Calculated properties

Compound; Space group; Case; Functional; Remark; Result
KVN2; Fd-3m; -; r2SCAN meta-GGA; doubtful; reciprocal of the direction-averaged inverse hole effective mass 0.292 m0
Mn2Fe3Al4; P-3m1; -; MACE-MPA-0 (machine-learned potential); without LO-TO splitting; highest Γ-point phonon frequency 318 cm-1
rhombohedral MnNbO3; R-3, #148; -; r2SCAN meta-GGA; -; "unit-cell edge length a 5.241 Å; lattice constant c 14.58 Å; volumetric mass density 5.626 g cm⁻³; ⟨dNN⟩ 2.028 Å"
trigonal Co6PtGe4; P3m1, #156; -1.5% equibiaxial strain in (0001); HSE06 hybrid DFT; doubtful: this method may have relaxed the cell to another structure than the given one; magnetic moment per atom 0.81 μB per atom